Simulation summary

DFT-r2SCAN gives B3C5Li4 (space group Pmm2, #25) a ratio of the largest to the smallest principal resistivity calculated with r2SCAN of 14.13 and a temperature coefficient of the phonon-limited resistivity at 300 K of 0.697 % per K.